Relaxed structures from a DFT study of interstitial Na at the threading edge (a-type) dislocation in ZnO (P63mc)

They can include metastable forms and reference structures, such as a clean host or a free molecule. Learned potentials proposed many of the starting structures, and made any amorphous part.

The defect in the perfect supercell (NaO336Zn336), relaxed in r2SCAN:
673
Lattice="17.7938 -19.6126 0 21.0291 19.6126 0 0 0 10.4225" pbc="T T T"
Zn 17.794 -17.738 0.018
Zn 22.735 -14.944 0.016
Zn 14.566 -12.147 0.017
Zn 21.021 -12.146 0.018
Zn 16.133 -9.263 0.016
Zn 19.455 -9.262 0.016
Zn 3.28 1.79 0.016
Zn 35.542 1.79 0.016
Zn 33.882 4.667 0.016
Na 17.794 -14.01 0.909
O 17.794 -17.763 1.996
O 16.174 -14.946 1.973
O 19.415 -14.946 1.973
O 22.649 -14.946 1.988
O 11.318 -12.141 1.974
O 14.543 -12.133 1.996
O 17.794 -12.138 1.973
O 21.044 -12.133 1.996
O 24.269 -12.14 1.974
O 9.705 -9.341 1.969
O 12.937 -9.336 1.974
O 16.177 -9.336 1.988
O 19.411 -9.336 1.988
O 22.65 -9.335 1.974
O 25.882 -9.34 1.969
O 8.088 -6.541 1.965
O 11.322 -6.537 1.967
O 14.555 -6.533 1.972
O 17.794 -6.531 1.967
O 21.033 -6.532 1.971
O 24.266 -6.536 1.966
O 27.499 -6.539 1.964
O 30.734 -6.541 1.963
O 6.471 -3.741 1.966
O 9.706 -3.737 1.964
O 12.939 -3.732 1.965
O 16.175 -3.731 1.964
O 19.413 -3.731 1.964
O 22.649 -3.731 1.964
O 25.882 -3.735 1.963
O 29.116 -3.738 1.963
O 32.35 -3.742 1.965
O 1.619 -0.941 1.974
O 4.855 -0.941 1.972
O 8.09 -0.937 1.966
O 11.323 -0.932 1.964
O 14.559 -0.93 1.962
O 17.794 -0.93 1.961
O 21.03 -0.93 1.961
O 24.265 -0.931 1.962
O 27.498 -0.934 1.962
O 30.732 -0.938 1.965
O 33.967 -0.941 1.972
O 37.203 -0.941 1.974
O 3.238 1.865 1.988
O 6.475 1.865 1.968
O 9.709 1.869 1.965
O 12.943 1.871 1.962
O 16.177 1.871 1.961
O 19.412 1.872 1.96
O 22.646 1.871 1.961
O 25.88 1.87 1.962
O 29.113 1.867 1.965
O 32.347 1.864 1.968
O 35.584 1.865 1.988
O 8.094 4.671 1.972
O 11.328 4.672 1.965
O 14.561 4.673 1.961
O 17.795 4.673 1.96
O 21.028 4.673 1.96
O 24.262 4.672 1.961
O 27.495 4.671 1.965
O 30.728 4.67 1.972
O 33.967 4.666 1.988
O 9.708 7.472 1.966
O 12.943 7.473 1.962
O 16.177 7.473 1.961
O 19.411 7.473 1.96
O 22.646 7.473 1.961
O 25.88 7.473 1.963
O 29.114 7.472 1.966
O 11.323 10.272 1.964
O 14.559 10.273 1.962
O 17.794 10.274 1.961
O 21.029 10.274 1.961
O 24.264 10.273 1.962
O 27.499 10.272 1.964
O 16.176 13.073 1.963
O 19.411 13.074 1.964
O 22.646 13.074 1.964
O 25.882 13.072 1.964
O 17.793 15.873 1.966
O 21.029 15.875 1.969
O 24.265 15.873 1.967
Zn 14.55 -15.883 2.625
Zn 21.038 -15.883 2.626
Zn 12.918 -13.075 2.615
Zn 22.669 -13.074 2.615
Zn 11.317 -10.271 2.603
Zn 14.546 -10.255 2.615
Zn 17.794 -10.263 2.626
Zn 21.041 -10.254 2.615
Zn 24.27 -10.27 2.603
Zn 27.503 -10.272 2.594
Zn 9.704 -7.472 2.595
Zn 12.936 -7.464 2.599
Zn 16.175 -7.452 2.601
Zn 19.413 -7.451 2.601
Zn 22.652 -7.463 2.599
Zn 25.884 -7.47 2.594
Zn 29.117 -7.473 2.591
Zn 4.854 -4.675 2.594
Zn 8.091 -4.674 2.593
Zn 11.323 -4.668 2.593
Zn 14.557 -4.659 2.594
Zn 17.794 -4.657 2.593
Zn 21.032 -4.658 2.594
Zn 24.266 -4.666 2.592
Zn 27.498 -4.671 2.591
Zn 30.731 -4.675 2.591
Zn 3.239 -1.879 2.6
Zn 6.478 -1.877 2.595
Zn 9.71 -1.87 2.592
Zn 12.942 -1.863 2.591
Zn 16.177 -1.86 2.59
Zn 19.412 -1.86 2.59
Zn 22.647 -1.861 2.59
Zn 25.88 -1.867 2.59
Zn 29.111 -1.872 2.591
Zn 32.344 -1.877 2.595
Zn 35.583 -1.879 2.599
Zn 1.628 0.912 2.615
Zn 4.869 0.922 2.602
Zn 8.098 0.928 2.594
Zn 11.329 0.935 2.591
Zn 14.562 0.938 2.589
Zn 17.795 0.939 2.588
Zn 21.029 0.939 2.588
Zn 24.262 0.937 2.589
Zn 27.493 0.932 2.59
Zn 30.724 0.927 2.593
Zn 33.953 0.921 2.602
Zn 37.195 0.912 2.615
Zn 6.489 3.727 2.602
Zn 9.717 3.735 2.595
Zn 12.947 3.738 2.59
Zn 16.179 3.739 2.588
Zn 19.412 3.739 2.588
Zn 22.644 3.739 2.588
Zn 25.875 3.737 2.59
Zn 29.105 3.733 2.594
Zn 32.334 3.726 2.601
Zn 8.098 6.539 2.6
Zn 11.329 6.539 2.592
Zn 14.561 6.54 2.589
Zn 17.795 6.54 2.588
Zn 21.028 6.54 2.588
Zn 24.261 6.539 2.589
Zn 27.494 6.539 2.592
Zn 30.724 6.537 2.599
Zn 12.943 9.34 2.59
Zn 16.177 9.34 2.589
Zn 19.411 9.34 2.589
Zn 22.645 9.34 2.589
Zn 25.879 9.34 2.591
Zn 29.113 9.34 2.594
Zn 14.558 12.139 2.59
Zn 17.793 12.139 2.59
Zn 21.028 12.139 2.591
Zn 24.263 12.139 2.591
Zn 27.498 12.139 2.592
Zn 16.174 14.937 2.593
Zn 19.41 14.938 2.594
Zn 22.646 14.938 2.594
Zn 21.029 17.735 2.603
Zn 17.794 -15.959 2.706
Zn 16.106 -13.036 2.705
Zn 19.481 -13.036 2.706
O 14.562 -15.876 4.604
O 17.794 -15.876 4.65
O 21.026 -15.876 4.605
O 12.945 -13.072 4.592
O 16.178 -13.077 4.65
O 19.409 -13.077 4.65
O 22.643 -13.071 4.592
O 11.325 -10.275 4.581
O 14.557 -10.28 4.592
O 17.794 -10.278 4.604
O 21.031 -10.279 4.592
O 24.262 -10.274 4.581
O 27.498 -10.274 4.572
O 9.708 -7.474 4.573
O 12.942 -7.473 4.577
O 16.176 -7.462 4.577
O 19.412 -7.462 4.577
O 22.645 -7.472 4.577
O 25.88 -7.472 4.572
O 29.114 -7.473 4.569
O 4.853 -4.671 4.571
O 8.091 -4.673 4.571
O 11.326 -4.671 4.571
O 14.559 -4.664 4.571
O 17.794 -4.663 4.571
O 21.03 -4.663 4.571
O 24.263 -4.67 4.57
O 27.496 -4.672 4.569
O 30.731 -4.673 4.569
O 3.235 -1.869 4.578
O 6.476 -1.873 4.573
O 9.71 -1.87 4.57
O 12.943 -1.865 4.568
O 16.177 -1.863 4.567
O 19.412 -1.862 4.567
O 22.646 -1.864 4.567
O 25.879 -1.868 4.568
O 29.112 -1.871 4.568
O 32.346 -1.873 4.572
O 35.587 -1.869 4.577
O 1.612 0.933 4.592
O 4.861 0.928 4.578
O 8.094 0.93 4.572
O 11.328 0.935 4.568
O 14.561 0.937 4.567
O 17.795 0.938 4.566
O 21.029 0.938 4.566
O 24.262 0.936 4.566
O 27.495 0.932 4.568
O 30.728 0.93 4.571
O 33.961 0.927 4.577
O 37.211 0.933 4.592
O 6.479 3.731 4.577
O 9.712 3.735 4.572
O 12.945 3.738 4.568
O 16.178 3.739 4.566
O 19.412 3.739 4.565
O 22.645 3.739 4.566
O 25.878 3.737 4.568
O 29.11 3.734 4.571
O 32.343 3.73 4.577
O 8.087 6.538 4.577
O 11.324 6.539 4.57
O 14.559 6.54 4.567
O 17.794 6.54 4.566
O 21.029 6.54 4.566
O 24.263 6.54 4.567
O 27.498 6.538 4.57
O 30.735 6.537 4.577
O 12.94 9.34 4.568
O 16.176 9.341 4.567
O 19.411 9.341 4.566
O 22.646 9.341 4.567
O 25.882 9.34 4.569
O 29.117 9.338 4.572
O 14.557 12.141 4.568
O 17.793 12.142 4.568
O 21.029 12.142 4.569
O 24.264 12.141 4.569
O 27.5 12.14 4.57
O 16.175 14.942 4.57
O 19.411 14.943 4.572
O 22.647 14.943 4.572
O 21.029 17.745 4.581
Zn 22.667 -14.942 5.201
Zn 11.314 -12.14 5.212
Zn 24.273 -12.138 5.213
Zn 9.702 -9.339 5.202
Zn 12.934 -9.334 5.212
Zn 16.165 -9.322 5.2
Zn 19.423 -9.322 5.2
Zn 22.653 -9.333 5.212
Zn 25.886 -9.337 5.202
Zn 8.088 -6.54 5.198
Zn 11.321 -6.536 5.201
Zn 14.553 -6.526 5.201
Zn 17.794 -6.524 5.204
Zn 21.035 -6.525 5.201
Zn 24.267 -6.534 5.201
Zn 27.499 -6.538 5.197
Zn 30.733 -6.541 5.196
Zn 6.473 -3.743 5.198
Zn 9.707 -3.737 5.198
Zn 12.939 -3.73 5.197
Zn 16.176 -3.727 5.197
Zn 19.413 -3.726 5.197
Zn 22.649 -3.728 5.197
Zn 25.881 -3.735 5.196
Zn 29.114 -3.739 5.196
Zn 32.348 -3.743 5.197
Zn 1.619 -0.945 5.213
Zn 4.859 -0.946 5.202
Zn 8.094 -0.939 5.198
Zn 11.326 -0.932 5.196
Zn 14.56 -0.929 5.195
Zn 17.795 -0.927 5.194
Zn 21.03 -0.928 5.194
Zn 24.264 -0.93 5.195
Zn 27.495 -0.935 5.196
Zn 30.728 -0.94 5.197
Zn 33.962 -0.946 5.202
Zn 37.203 -0.945 5.213
Zn 3.244 1.848 5.201
Zn 35.578 1.848 5.2
Zn 6.482 1.861 5.205
Zn 9.713 1.867 5.198
Zn 12.945 1.87 5.195
Zn 16.178 1.872 5.194
Zn 19.412 1.873 5.193
Zn 22.645 1.872 5.194
Zn 25.878 1.869 5.195
Zn 29.109 1.865 5.197
Zn 32.34 1.86 5.204
Zn 8.101 4.67 5.202
Zn 11.331 4.671 5.197
Zn 14.563 4.673 5.194
Zn 17.795 4.673 5.193
Zn 21.028 4.673 5.193
Zn 24.26 4.672 5.194
Zn 27.491 4.671 5.197
Zn 30.721 4.668 5.202
Zn 33.949 4.669 5.2
Zn 9.71 7.473 5.201
Zn 12.944 7.473 5.196
Zn 16.177 7.473 5.194
Zn 19.411 7.473 5.194
Zn 22.645 7.473 5.194
Zn 25.879 7.473 5.196
Zn 29.112 7.472 5.201
Zn 11.325 10.273 5.197
Zn 14.559 10.273 5.195
Zn 17.794 10.273 5.194
Zn 21.028 10.273 5.195
Zn 24.263 10.273 5.196
Zn 27.497 10.272 5.198
Zn 16.175 13.072 5.196
Zn 19.411 13.072 5.197
Zn 22.646 13.072 5.197
Zn 25.882 13.072 5.198
Zn 17.791 15.871 5.201
Zn 21.029 15.87 5.202
Zn 24.265 15.871 5.201
Zn 17.794 -17.769 5.254
Zn 16.163 -14.951 5.272
Zn 19.424 -14.951 5.272
Zn 14.539 -12.131 5.254
Zn 17.794 -12.127 5.271
Zn 21.049 -12.13 5.254
O 17.794 -17.738 7.231
O 22.676 -14.937 7.179
O 11.323 -12.143 7.191
O 14.565 -12.146 7.23
O 21.022 -12.146 7.231
O 24.264 -12.141 7.191
O 9.706 -9.342 7.18
O 12.941 -9.341 7.191
O 16.156 -9.318 7.178
O 19.432 -9.317 7.178
O 22.646 -9.339 7.191
O 25.882 -9.34 7.18
O 8.088 -6.542 7.176
O 11.322 -6.538 7.179
O 14.55 -6.526 7.178
O 17.794 -6.529 7.181
O 21.038 -6.525 7.178
O 24.266 -6.537 7.178
O 27.499 -6.539 7.175
O 30.733 -6.542 7.173
O 6.472 -3.745 7.176
O 9.706 -3.738 7.176
O 12.937 -3.73 7.175
O 16.175 -3.729 7.175
O 19.413 -3.729 7.174
O 22.651 -3.729 7.174
O 25.882 -3.736 7.174
O 29.115 -3.739 7.174
O 32.349 -3.744 7.175
O 1.617 -0.935 7.191
O 4.858 -0.949 7.179
O 8.091 -0.938 7.176
O 11.323 -0.932 7.174
O 14.559 -0.93 7.173
O 17.794 -0.929 7.172
O 21.03 -0.929 7.172
O 24.265 -0.93 7.172
O 27.497 -0.935 7.173
O 30.73 -0.939 7.175
O 33.964 -0.949 7.178
O 37.205 -0.935 7.191
O 3.244 1.838 7.179
O 35.578 1.838 7.178
O 6.477 1.863 7.182
O 9.71 1.868 7.175
O 12.944 1.871 7.173
O 16.178 1.872 7.171
O 19.412 1.872 7.171
O 22.646 1.872 7.171
O 25.879 1.87 7.173
O 29.111 1.867 7.175
O 32.345 1.863 7.182
O 8.102 4.672 7.179
O 11.331 4.673 7.174
O 14.562 4.673 7.172
O 17.795 4.673 7.171
O 21.028 4.673 7.171
O 24.261 4.673 7.172
O 27.492 4.672 7.174
O 30.72 4.671 7.178
O 33.941 4.675 7.178
O 9.707 7.472 7.179
O 12.942 7.473 7.174
O 16.177 7.473 7.172
O 19.411 7.474 7.171
O 22.646 7.473 7.172
O 25.88 7.473 7.174
O 29.115 7.472 7.179
O 11.323 10.272 7.175
O 14.559 10.273 7.173
O 17.794 10.274 7.172
O 21.029 10.274 7.173
O 24.263 10.273 7.173
O 27.499 10.272 7.176
O 16.176 13.073 7.174
O 19.411 13.074 7.175
O 22.646 13.074 7.175
O 25.881 13.073 7.176
O 17.793 15.873 7.179
O 21.029 15.875 7.18
O 24.264 15.873 7.179
O 16.161 -14.953 7.259
O 19.427 -14.953 7.259
O 17.794 -12.124 7.258
Zn 14.499 -15.913 7.761
Zn 21.088 -15.912 7.761
Zn 12.928 -13.078 7.828
Zn 22.659 -13.077 7.828
Zn 11.317 -10.271 7.812
Zn 14.554 -10.262 7.828
Zn 21.034 -10.261 7.828
Zn 24.27 -10.27 7.812
Zn 27.503 -10.272 7.805
Zn 17.794 -10.206 7.761
Zn 9.704 -7.473 7.806
Zn 12.938 -7.466 7.809
Zn 22.65 -7.464 7.809
Zn 25.884 -7.47 7.805
Zn 29.117 -7.473 7.802
Zn 16.169 -7.444 7.808
Zn 19.42 -7.443 7.808
Zn 4.854 -4.675 7.804
Zn 8.091 -4.675 7.803
Zn 11.324 -4.669 7.804
Zn 14.556 -4.655 7.803
Zn 17.794 -4.654 7.803
Zn 21.034 -4.654 7.803
Zn 24.265 -4.666 7.803
Zn 27.498 -4.671 7.802
Zn 30.73 -4.676 7.802
Zn 3.239 -1.877 7.81
Zn 6.48 -1.88 7.804
Zn 9.711 -1.871 7.803
Zn 12.942 -1.862 7.801
Zn 16.177 -1.859 7.801
Zn 19.413 -1.858 7.801
Zn 22.648 -1.86 7.8
Zn 25.879 -1.868 7.801
Zn 29.11 -1.873 7.802
Zn 32.341 -1.881 7.803
Zn 35.583 -1.877 7.809
Zn 1.625 0.922 7.828
Zn 4.873 0.912 7.808
Zn 8.101 0.927 7.805
Zn 11.33 0.935 7.802
Zn 14.562 0.938 7.8
Zn 17.795 0.94 7.799
Zn 21.029 0.939 7.799
Zn 24.261 0.937 7.8
Zn 27.492 0.932 7.801
Zn 30.721 0.926 7.804
Zn 33.949 0.911 7.808
Zn 37.197 0.922 7.828
Zn 6.499 3.728 7.808
Zn 9.721 3.734 7.804
Zn 12.949 3.738 7.801
Zn 16.18 3.739 7.799
Zn 19.412 3.74 7.799
Zn 22.644 3.739 7.799
Zn 25.874 3.737 7.801
Zn 29.101 3.733 7.803
Zn 32.323 3.728 7.808
Zn 8.096 6.538 7.809
Zn 11.328 6.539 7.803
Zn 14.561 6.54 7.8
Zn 17.795 6.54 7.799
Zn 21.028 6.54 7.799
Zn 24.261 6.539 7.8
Zn 27.494 6.538 7.803
Zn 30.726 6.537 7.809
Zn 12.943 9.34 7.801
Zn 16.177 9.34 7.8
Zn 19.411 9.34 7.8
Zn 22.645 9.34 7.8
Zn 25.879 9.34 7.802
Zn 29.113 9.34 7.805
Zn 14.558 12.139 7.801
Zn 17.793 12.139 7.801
Zn 21.028 12.139 7.802
Zn 24.263 12.139 7.802
Zn 27.498 12.139 7.803
Zn 16.174 14.938 7.803
Zn 19.411 14.938 7.805
Zn 22.646 14.938 7.805
Zn 21.029 17.735 7.812
Zn 17.794 -15.882 7.867
Zn 16.174 -13.075 7.867
Zn 19.414 -13.074 7.867
O 21.18 -15.965 9.749
O 17.794 -10.1 9.748
O 35.437 3.647 9.749
O 12.954 -13.084 9.809
O 22.634 -13.083 9.809
O 11.328 -10.278 9.79
O 14.572 -10.282 9.809
O 21.016 -10.281 9.809
O 24.259 -10.276 9.79
O 27.497 -10.274 9.783
O 9.709 -7.477 9.784
O 12.943 -7.475 9.788
O 22.645 -7.473 9.788
O 25.879 -7.474 9.783
O 29.113 -7.475 9.78
O 16.165 -7.425 9.785
O 19.424 -7.424 9.785
O 4.853 -4.672 9.783
O 8.094 -4.678 9.781
O 11.327 -4.673 9.782
O 14.555 -4.651 9.781
O 24.263 -4.67 9.781
O 27.495 -4.674 9.78
O 30.728 -4.678 9.779
O 17.795 -4.649 9.781
O 21.035 -4.649 9.781
O 3.234 -1.868 9.789
O 6.485 -1.885 9.782
O 9.714 -1.874 9.78
O 12.943 -1.861 9.779
O 16.177 -1.857 9.778
O 19.413 -1.857 9.778
O 22.648 -1.859 9.778
O 25.877 -1.869 9.779
O 29.108 -1.875 9.779
O 32.337 -1.884 9.781
O 35.588 -1.868 9.788
O 1.618 0.947 9.809
O 4.888 0.898 9.786
O 8.106 0.924 9.782
O 11.332 0.934 9.779
O 14.563 0.939 9.778
O 17.795 0.94 9.777
O 21.029 0.94 9.777
O 24.261 0.937 9.777
O 27.49 0.931 9.779
O 30.716 0.923 9.781
O 33.934 0.899 9.786
O 37.205 0.947 9.809
O 6.518 3.722 9.786
O 9.726 3.733 9.781
O 12.95 3.738 9.778
O 16.18 3.74 9.777
O 19.412 3.74 9.776
O 22.643 3.739 9.777
O 25.873 3.737 9.778
O 29.096 3.731 9.781
O 32.305 3.721 9.786
O 8.086 6.538 9.788
O 11.324 6.54 9.781
O 14.56 6.541 9.778
O 17.794 6.541 9.777
O 21.029 6.541 9.777
O 24.263 6.54 9.778
O 27.498 6.539 9.781
O 30.736 6.537 9.788
O 12.94 9.341 9.779
O 16.176 9.341 9.778
O 19.411 9.342 9.778
O 22.646 9.341 9.778
O 25.882 9.341 9.78
O 29.119 9.339 9.784
O 14.558 12.14 9.779
O 17.794 12.142 9.779
O 21.029 12.142 9.78
O 24.264 12.142 9.78
O 27.5 12.139 9.781
O 16.175 14.941 9.782
O 19.412 14.944 9.783
O 22.645 14.943 9.784
O 21.029 17.748 9.791
O 17.794 -15.821 9.872
O 16.227 -13.106 9.872
O 19.361 -13.105 9.872
Zn 15.951 -15.075 10.319
Zn 19.638 -15.074 10.32
Zn 17.794 -11.881 10.32
Zn 11.318 -12.14 10.419
Zn 24.269 -12.139 10.419
Zn 9.704 -9.341 10.414
Zn 12.937 -9.338 10.419
Zn 22.651 -9.336 10.419
Zn 25.883 -9.339 10.413
Zn 8.089 -6.544 10.41
Zn 11.321 -6.538 10.412
Zn 14.539 -6.506 10.417
Zn 17.794 -6.508 10.412
Zn 21.049 -6.505 10.417
Zn 24.267 -6.535 10.411
Zn 27.499 -6.54 10.409
Zn 30.732 -6.544 10.408
Zn 6.476 -3.752 10.411
Zn 32.345 -3.752 10.41
Zn 9.708 -3.74 10.409
Zn 12.934 -3.724 10.41
Zn 16.174 -3.72 10.409
Zn 19.415 -3.72 10.409
Zn 22.655 -3.721 10.409
Zn 25.881 -3.735 10.407
Zn 29.113 -3.742 10.408
Zn 4.87 -0.969 10.418
Zn 33.952 -0.969 10.417
Zn 1.617 -0.941 10.419
Zn 8.098 -0.944 10.41
Zn 11.326 -0.931 10.408
Zn 14.56 -0.926 10.407
Zn 17.795 -0.925 10.406
Zn 21.031 -0.925 10.406
Zn 24.265 -0.928 10.407
Zn 27.494 -0.936 10.407
Zn 30.723 -0.945 10.409
Zn 37.205 -0.941 10.419
Zn 6.495 1.853 10.413
Zn 9.719 1.866 10.41
Zn 12.947 1.871 10.407
Zn 16.179 1.874 10.405
Zn 19.412 1.874 10.405
Zn 22.645 1.873 10.405
Zn 25.876 1.87 10.407
Zn 29.102 1.864 10.409
Zn 32.326 1.852 10.412
Zn 8.125 4.672 10.417
Zn 11.34 4.673 10.41
Zn 14.566 4.674 10.406
Zn 17.796 4.674 10.405
Zn 21.027 4.674 10.405
Zn 24.257 4.673 10.406
Zn 27.483 4.673 10.41
Zn 30.697 4.671 10.417
Zn 9.71 7.474 10.411
Zn 12.944 7.474 10.407
Zn 16.178 7.474 10.405
Zn 19.411 7.474 10.405
Zn 22.645 7.474 10.406
Zn 25.878 7.473 10.407
Zn 29.112 7.473 10.411
Zn 11.324 10.272 10.409
Zn 14.559 10.273 10.406
Zn 17.794 10.273 10.406
Zn 21.028 10.273 10.406
Zn 24.263 10.273 10.407
Zn 27.498 10.272 10.409
Zn 16.176 13.071 10.407
Zn 19.411 13.073 10.408
Zn 22.646 13.073 10.409
Zn 25.881 13.071 10.409
Zn 17.793 15.87 10.411
Zn 21.028 15.873 10.413
Zn 24.264 15.87 10.412
